DFT results

We ran RPBE//PBE0-D3(BJ) on the gas-phase reaction Al(CH3CH(CH2)CH3)2Br → AlBr + CH3CH(CH3)CH2CH2CH(CH3)CH3 (remark: not checked against measurements) and found that its ΔH$_{rxn}$ at 298 K is 68.1 kJ mol⁻¹. When gaseous CHF3 (name: trifluoromethane) is calculated with binary-encounter-Bethe (BEB) theory on Hartree-Fock orbitals with an ωB97M-V threshold (remark: not checked against measurements; its ionization threshold is unsure), the total EI cross section (15 eV) is 0.0145 Å², the total EI cross section (20 eV) is 0.297 Å², the total EI cross section (30 eV) is 1.59 Å², the total EI cross section (50 eV) is 3.33 Å², the total EI cross section (70 eV) is 4.15 Å² and the total EI cross section (100 eV) is 4.60 Å². We ran r²SCAN+rVV10 on the etch step CF4(g) → CF2 (on 1 O) + 2 F (each on 1 Al) (CF4 breaking its C-F bond) on clean α-Al$_2$O$_3$(0001) (surface area of 1.37 nm² per cell) and found that its difference in zero-point energy between the transition state and the adsorbed state (TS minus adsorbed) is -0.03 eV, its ΔZPE of the transition state relative to the separated reactants is 0.00 eV, its zero-point correction to the adsorption energy before reaction is 0.03 eV and its zero-point energy correction to the reaction energy, from separated reactants to product is 0.00 eV. We ran scalar-relativistic r²SCAN on a neutral Pd atom interacting with a neutral Ir atom in vacuum (lowest electronic state identified) and found that its HOMO level at 0.9 Å separation is -5.13 eV, its HOMO level at 1 Å separation is -5.33 eV, its HOMO level at 1.1 Å separation is -5.24 eV, its HOMO level at 1.2 Å separation is -4.85 eV, its HOMO level at 1.3 Å separation is -4.20 eV and its HOMO level at 1.4 Å separation is -4.30 eV. We ran PBEsol ΔSCF on HSE06 geometries on an O atom (bonded to 3 Hf at 1.95 to 2.23 Å; 0.1 Å into the amorphous SiO2 from the SiO2/HfO2 interface nearest the channel's lower face) in a stack of HfO$_2$/SiO$_2$ on (001) Si$_{0.75}$Ge$_{0.25}$ coherently strained to silicon (remark: atoms' shifts narrowly missed their lab check; one small model of the interface; the alloy is an ordered stand-in; a final state kept from drawing electrons into an empty level) and found that its O 1s BE shift (vs. mean line inside the a-SiO$_2$ on top of the channel) is -1.02 eV, its initial-state contribution to the O 1s core-level shift relative to the mean line position inside the amorphous SiO$_2$ on the upper face of the channel is 0.03 eV and its final-state contribution to the O 1s core-level shift relative to the mean line inside the amorphous SiO$_2$ on the upper face of the channel is -1.05 eV. We ran r²SCAN+rVV10//rev-vdW-DF2 on Al(acac)(CH3) adsorbed on Al-terminated θ-CuAl2(001) precovered with 10.9 O per nm² (1.46 nm² cell, acac: acetylacetonate) (remark: the same calculation in rev-vdW-DF2 missed its lab check on clean surfaces; the surface itself rearranges; the layer rearranges into a lower form than its reference; the layer has a lower arrangement that the search missed; may include a further rebuilding of the surface) and found that its ΔE$_{form}$ (ref. Al(s), CH$_4$(g), H$_2$O(g), H$_2$(g)) is 2.86 eV. When an O atom (in C2F3O2; bonded to C, and to Zr of the surface) of reacted CF3COOH (split into C2F3O2 (on Zr) and H (on O)) on hydroxylated (-111) face of monoclinic-phase ZrO$_2$ bearing 4.5 bridging OH groups per square nanometer (coverage = 0.75/nm2) is calculated with r²SCAN ΔSCF on r²SCAN+rVV10 geometries (remark: not checked against measurements; other products may be lower), the ΔBE(O 1s) vs. O bonded to C in CF$_3$COOH(g) is -2.38 eV, the ΔBE_initial(O 1s) vs. O bonded to C in CF$_3$COOH(g) is -0.48 eV and the final-state relaxation contribution to the O 1s chemical shift from oxygen bonded to carbon in the free CF$_3$COOH molecule is -1.90 eV. We ran PBEsol on HSE06 geometries on the point defect Ni$_{\mathrm{Ga}}$ in monoclinic gallium(III) oxide (charge -1, spin 1, on the Ga site with 6 O at a mean 2.00 Å, about Cs symmetry, nucleus: Ga with 4 O at 1.80 to 1.88 Å, 3.35 Å from the atom with the most spin, mean of 2 alike) (remark: the isotropic part lacks core polarization) and found that its Fermi contact term for ⁶⁹Ga is 13.1 MHz and its ⁶⁹Ga anisotropic hyperfine parameter b (A∥ = a + 2b) is 0.95 MHz. We ran r2SCAN on a Ga atom (bonded to 5 O; 3.98 Å from the defect) at interstitial H (charge +1; as a hydroxyl; nearest metals In at 2.4 Å, In at 2.6 Å, Ga at 2.6 Å, Ga at 2.6 Å and Zn at 2.7 Å) in non-crystalline In–Ga–Zn oxide with [In]:[Ga]:[Zn] = 3:2:1 (remark: such values missed their lab check; a learned potential made the glass) and found that its C_Q(⁷¹Ga) is 20.9 MHz and its electric-field-gradient (EFG) asymmetry η is 0.43. We ran rev-vdW-DF2 on an adlayer of EtCp on Ir(111) (1.61 nm² cell) (remark: not checked against measurements) and found that its integral formation energy per adsorbate at 0.6 nm⁻², CH$_4$(g)/H$_2$(g) references is 4.59 eV, its integral formation energy per adsorbate at 1.2 nm⁻², CH$_4$(g)/H$_2$(g) references is 4.70 eV, its integral formation energy per adsorbate at 1.9 nm⁻², CH$_4$(g)/H$_2$(g) references is 4.79 eV, its integral formation energy per adsorbate at 2.5 nm⁻², CH$_4$(g)/H$_2$(g) references is 4.87 eV and its integral formation energy per adsorbate at 3.1 nm⁻², CH$_4$(g)/H$_2$(g) references is 5.49 eV. When the reaction Rh(hfac)(CO)2(g) + 7/2 O3(g) → Rh(s) + 5/2 CF2O(g) + 1/2 CO2(g) + 4 CO(g) + 7/2 O2(g) + HF(g) (hfac: hexafluoroacetylacetonate) is calculated with ωB97M-V with measured sublimation enthalpies (remark: this method missed its lab check), the ΔH$_{rxn}$(298 K) is -12.55 eV. We ran r²SCAN+rVV10 on a single Mo adatom on one layer of pseudomorphic Mo on Ta(110) (remark: not checked against measurements; the added element's arrangement is assumed) and found that its hopping diffusion barrier E$_{hop}$ along the lowest-barrier direction is 0.672 eV and its activation energy for adatom exchange with a surface atom is 1.330 eV. When a Pca2_1 Hf$_{0.5}$Zr$_{0.5}$O$_2$ (001) slab in vacuum (6 cation layers) (polar axis c, Hf and Zr in alternate planes, at -1.5% biaxial strain, with 1 × (OH⁻ added on the positive face and H⁺ added on the negative face) per 26 Å² cell) is calculated with r²SCAN on r²SCAN+rVV10 geometries (remark: not checked against measurements), the surface formation energy (mean of both faces, relative to the equally strained crystal and free H2O at 0 K) is 1.3 J/m², the energy relative to the bulk monoclinic (P21/c) phase without strain and free H2O at 0 K is 429.9 meV per cation and the relative energy of the identically strained bulk counterpart (unstrained monoclinic P21/c bulk taken as zero) is 85.7 meV per cation. When the gas-phase dissociation CrOBr3 → CrBr3 + O is calculated with r²SCAN-D4//ωB97X-D3(BJ) (remark: not checked against measurements), the bond dissociation energy at 0 K is 4.74 eV. We ran ωB97M-V//r²SCAN+rVV10 on Hf(OMe)4 adsorbed on α-cristobalite SiO2(101) with 2.4 OSiMe3 and 2.4 OH per nm² (coverage 0.61 per nm², intact) (remark: not checked against measurements; one of several forms of this termination; counts from the monomer, though the vapour can be largely dimers) and found that its E$_{ads}$ (negative for stable adsorption) is -0.97 eV. When the aqueous [Sb(H$_3$SiO$_4$)(OH)$_2$(H$_2$O)] complex (seesaw, singlet, ligand bound by 1 O, protonated at O ×3; ligand, in any protonation state: silicate) is calculated with B3LYP-D4/C-PCM with no outer waters, the highest ν$_{harm}$ is 3828 cm^-1.